Formula, Space group, Case, Method, Remark, Result
NbRh, P2/m, -, TASK, not checked against measurements; the lattice has imaginary phonons at 295 K in one or more functionals, "specific Sharvin conductance, (001) plane 0.745 ×10¹⁵ S/m²; specific Sharvin conductance, (100) plane 1.02 ×10¹⁵ S/m²; specific Sharvin conductance, (010) plane 1.03 ×10¹⁵ S/m²; specific Sharvin conductance, (110) plane 1.09 ×10¹⁵ S/m²; specific Sharvin conductance, (101) plane 0.885 ×10¹⁵ S/m²; specific Sharvin conductance, (011) plane 1.01 ×10¹⁵ S/m²"
hafnium aluminum carbide (Hf3Al3C5), P63/mmc, r2SCAN lattice parameters and atomic positions, HSE06, -, "specific Sharvin conductance, (0001) plane 0.0321 ×10¹⁵ S/m²; specific Sharvin conductance, (10-10) plane 0.286 ×10¹⁵ S/m²; specific Sharvin conductance, (11-20) plane 0.286 ×10¹⁵ S/m²; specific Sharvin conductance, (10-11) plane 0.285 ×10¹⁵ S/m²"